Li4OBr2 (I4/mmm) | r2SCAN-L | volume: 14.8 Å3/atom